{"compound": "TiHfYLa₂LiO₉", "space_group": "P1̄, triclinic", "method": "DFT (r2SCAN)", "modulus of rigidity (G) [GPa]": 76, "Young's modulus [GPa]": 191}
{"compound": "MnRhGe", "space_group": "P63/mmc", "system": "(10-12) surface", "method": "DFT (r2SCAN)", "work function [eV]": 4.43}
{"compound": "CuGeP", "space_group": "Cc, monoclinic", "method": "r2SCAN+rVV10", "volume [Å^3/atom]": 17.2}
{"compound": "Rh₂GeS₅", "space_group": "C2, monoclinic", "method": "r2SCAN+rVV10", "calculated energy band gap [eV]": 0.77}